Simulation summary

Q: What does PET-OMat-S (machine-learned potential) give for trigonal BiMgTlBr6 (space group P312)?
A: The bulk modulus B is 14 GPa.

Q: What does hybrid DFT (HSE06) give for tetragonal AlNiCo2 (space group P4/mmm) (-1% [110] uniaxial strain)?
A: The density of states within about 0.2 eV of the Fermi energy is 0.269 states/eV per atom, the spin polarization near EF is 2.17 %, the largest on-site spin moment is 1.984 μB, the E_strained − E_unstrained is 1.367 meV per atom and the σ (uniaxial, tension positive) is -3.860 GPa.

Task: estimate the PET-OMat-S (machine-learned potential) result for orthorhombic SnInAg2Ba (space group Imm2).
Answer: average volume per atom 28.2 Å^3/atom

Task: estimate the AM05 result for MgAl2O4 (space group Cmcm) (remark: doubtful: it includes the strain energy of another functional's geometry).
Answer: total energy with respect to the Fd-3m structure 93.00 meV per atom

Task: estimate the SCAN+rVV10 result for rhombohedral VS2 (vanadium(IV) sulfide) (space group R3m) (uniaxial strain ∥ [1-100]: -3.6%, transverse dimensions constant).
Answer: density of states within about 0.2 eV of the Fermi energy 0.196 states/eV per atom, average band velocity magnitude at EF 1.743 10⁵ m/s, spin polarization near EF -62.96 % and largest on-site spin moment 0.962 μB

Q: What does PET-OMat-S (machine-learned potential) give for rhombohedral ZnGePAs (space group R3m)?
A: The bulk modulus B is 59 GPa.

Task: estimate the DFT (PBEsol) result for Pb2Ti3O8 (space group C2/m).
Answer: wavenumber of the lowest-lying optical phonon at the Brillouin zone centre (negative if imaginary) 73.10 cm-1, average ε∞ 6.386 and isotropically averaged refractive index n(λ → ∞) 2.527

Q: What does MACE-MPA-0 (machine-learned potential) give for monoclinic SnHfSr2O6 (space group C2/m)?
A: The bulk modulus B is 150 GPa.

Task: estimate the DFT (r2SCAN) result for In2AlGaNSb3 (space group Pmm2).
Answer: average volume per atom 26.4 Å^3/atom

Q: What does SCAN give for KAsS2 (space group P-3m1)?
A: The average volume per atom is 22.9 Å^3/atom.

Q: What does DFT (r2SCAN) give for V6CO2 (space group P-31m) (on the lattice of Ti6CO2)?
A: The density of states within about 0.2 eV of the Fermi energy is 0.866 states/eV per atom.

Task: estimate the PET-OMat-S (machine-learned potential) result for orthorhombic NbTi5 (space group Cmmm) (remark: without LO-TO splitting).
Answer: highest optical phonon frequency at Γ 228 cm-1